With r2SCAN, we obtain for cobalt(IV) oxide (No. 60) an enthalpy of formation of -1.10 eV atom⁻¹. Calculations on Ag4AsPS6 (Cm) with r2SCAN yield an enthalpy of formation of -0.21 eV atom⁻¹. Calculations on Cu₂CmBS₄ (No. 152) with r2SCAN yield an enthalpy of formation of -0.98 eV atom⁻¹. With r2SCAN, we obtain for thallium antimonide (No. 225) an enthalpy of formation of 0.17 eV atom⁻¹. Calculations on Li₂Pb₂O₃ (No. 199) with HSE06 yield an enthalpy of formation of -1.19 eV atom⁻¹. Calculations on TiMo8 (I4/mmm) with r2SCAN yield an enthalpy of formation of -0.08 eV atom⁻¹. With r²SCAN+rVV10, we obtain for LaOTe₂ (No. 63) an enthalpy of formation of -1.99 eV atom⁻¹. With r2SCAN, we obtain for MgPtGe (No. 216) an enthalpy of formation of -0.61 eV atom⁻¹. With PBE0, we obtain for Ba₂Te₇O₁₆ (No. 5) an enthalpy of formation of -1.33 eV atom⁻¹. With r2SCAN, we obtain for LiNb₂O₄ (No. 58) an enthalpy of formation of -2.58 eV atom⁻¹. Calculations on Zn₃H₂Cl₄ (No. 43) with HSE06 yield an enthalpy of formation of -0.85 eV atom⁻¹. With HSE06, we obtain for CdZnTeS (No. 9) an enthalpy of formation of -0.70 eV atom⁻¹. Calculations on Be₂Si₅N₈ (No. 31) with r2SCAN yield an enthalpy of formation of -1.26 eV atom⁻¹. Calculations on MgBeSiC₂ (No. 156) with r2SCAN yield an enthalpy of formation of -0.15 eV atom⁻¹. With HSE06, we obtain for Tm3YO6 (Pm) an enthalpy of formation of -3.73 eV atom⁻¹. Calculations on ZnBeS₂ (No. 115) with HSE06 yield an enthalpy of formation of -1.04 eV atom⁻¹. Calculations on GaSi₃C₃N (No. 6) with r2SCAN yield an enthalpy of formation of -0.40 eV atom⁻¹. With r2SCAN, we obtain for PtSi₂As₂ (No. 14) an enthalpy of formation of -0.25 eV atom⁻¹. Calculations on Sc₂GaAl₅ (No. 139) with r2SCAN yield an enthalpy of formation of -0.49 eV atom⁻¹. With r²SCAN+rVV10, we obtain for NaCa2Y2AsS4 (C2/m) an enthalpy of formation of -2.17 eV atom⁻¹. Calculations on Mg₂Al₃CrS₈ (No. 166) with r2SCAN yield an enthalpy of formation of -1.36 eV atom⁻¹. With HSE06, we obtain for ZnGaGeN₃ (No. 4) an enthalpy of formation of -0.35 eV atom⁻¹. With r²SCAN+rVV10, we obtain for Dy₄Mg₂ZrGeO₁₂ (No. 2) an enthalpy of formation of -3.47 eV atom⁻¹. Calculations on K₂SrCr₂O₈ (No. 166) with r²SCAN+rVV10 yield an enthalpy of formation of -2.40 eV atom⁻¹.